First-principles data

a van der Waals heterobilayer of ZnBr2 (CdI2 structure) on ZrSe2, antiparallel, in AbC AcB stacking (bottom-up stacking notation, uppercase anions, strained into a commensurate 1×1 cell) was studied in r²SCAN+rVV10 (remark: not checked against measurements), where its Γ-point valence band edge referenced to the upper vacuum level equals -5.818 eV, its layer 1 contribution to the VBM (layers counted from the bottom) equals 100 %, its layer 2 contribution to the VBM (layers counted from the bottom) equals 0.00 %, its conduction band minimum at M relative to the top vacuum level equals -5.072 eV, its layer-resolved CBM weight (layer 1, numbered bottom to top) equals 100 % and its layer-resolved CBM weight (layer 2, numbered bottom to top) equals 0.00 %.

Within rev-vdW-DF2 with spin-orbit coupling, a stack of two identically oriented WSi2N4 monolayers in the AbBcBbA BcCaCcB arrangement (under -2% biaxial strain, stacking listed bottom to top, anions in uppercase) (remark: not checked against measurements) is found to have a VBM energy at K with the top-side vacuum level set to zero of -5.418 eV, a layer 1 contribution to the VBM (layers counted from the bottom) of 100 %, a layer 2 contribution to the VBM (layers counted from the bottom) of 0.00 %, a conduction band minimum at M relative to the top vacuum level of -3.134 eV, a layer-resolved CBM weight (layer 1, numbered bottom to top) of 4 % and a layer-resolved CBM weight (layer 2, numbered bottom to top) of 96 %.

Within LDA, NbOI2-structured monolayer NbOCl2 (ε_biaxial = -1%, optimised from a polar initial guess) (remark: not checked against measurements; it has no polar well) is found to have a VB edge position relative to E_vac on the upper side of -6.102 eV and a CBM energy referenced to the top-surface vacuum level of -5.501 eV.

a GaS multilayer of 4 layers with stacking sequence AbbA, BccB, CbbC, BccB (stacking sequence read from the bottom up, capital letters denote anions) was studied in rev-vdW-DF2 (remark: not checked against measurements), where its VB edge position relative to E_vac on the upper side equals -5.936 eV and its CBM energy referenced to the top-surface vacuum level equals -4.175 eV.

monolayer TaOClI (NbOI2 type, ordered Cl/I bridges, metals paired across the chlorine bridges) (optimized from a polar starting geometry) was studied in r2SCAN (remark: not checked against measurements; it has no polar well), where its VB edge position relative to E_vac on the upper side equals -5.748 eV and its CBM energy referenced to the top-surface vacuum level equals -4.627 eV.

a bilayer of BiTeBr (Br-Bi-Te from the bottom) on BiTeBr (Te-Bi-Br from the bottom) in AbC BcA stacking (sites lettered from the bottom, anions in capitals) was studied in r²SCAN+rVV10 (remark: not checked against measurements), where its energy of the top of the valence band measured from the vacuum level on the upper side, at 0.20 of the distance from Γ to K equals -5.926 eV, its layer 1 contribution to the VBM (layers counted from the bottom) equals 50 %, its layer 2 contribution to the VBM (layers counted from the bottom) equals 50 %, its vacuum-aligned CBM at the Gamma point (top-side vacuum reference) equals -4.086 eV, its layer-resolved CBM weight (layer 1, numbered bottom to top) equals 50 % and its layer-resolved CBM weight (layer 2, numbered bottom to top) equals 50 %.

Within HSE06 on r²SCAN+rVV10 geometries, the GaS monolayer supported on a polar α-In2Se3-like Ga2Te3 monolayer (2×2/√3×√3 interface, twist θ = 30°, polar sheet strained to commensurability, its P away from GaS, contact on its CN = 6 side) (remark: not checked against measurements) is found to have a valence band maximum relative to the vacuum above (at 0.47 of the way from Γ to K in the supercell's folded zone) of -5.591 eV, a layer 1 contribution to the VBM (layers counted from the bottom) of 100 %, a layer 2 contribution to the VBM (layers counted from the bottom) of 0.00 %, an EC − E_vac,top at M (supercell folded Brillouin zone) of -4.796 eV, a layer-resolved CBM weight (layer 1, numbered bottom to top) of 99 % and a layer-resolved CBM weight (layer 2, numbered bottom to top) of 1 %.

an antiparallel bilayer of H-WTe2 on GaS in AbbA BaB stacking (bottom-up stacking notation, uppercase anions, strained into a commensurate 1×1 cell) was studied in r²SCAN+rVV10 (remark: not checked against measurements), where its VBM energy at K with the top-side vacuum level set to zero equals -4.914 eV, its layer 1 contribution to the VBM (layers counted from the bottom) equals 0.00 %, its layer 2 contribution to the VBM (layers counted from the bottom) equals 100 %, its energy of the conduction band bottom at K with the top-side vacuum level set to zero equals -3.788 eV, its layer-resolved CBM weight (layer 1, numbered bottom to top) equals 0.00 % and its layer-resolved CBM weight (layer 2, numbered bottom to top) equals 100 %.